First-principles data

FeTi₄ (I4/m) by vdW-DF-cx -> formation energy from the elements -0.2 eV per atom
C₄Ti₃W (P6̄m2) by PBEsol -> frequency of the lowest Γ-point optical mode (negative values denote imaginary frequencies) -56.36 cm⁻¹